With r2SCAN+rVV10, we obtain for K<sub>2</sub>LaNpTe<sub>4</sub> [P2/m] a magnetization of 0.15 T. Calculations on SrMo4O12 [Im-3m] with r2SCAN+U yield a magnetization of 0.026 T and a spin polarisation P(E<sub>F</sub>) of 5 %.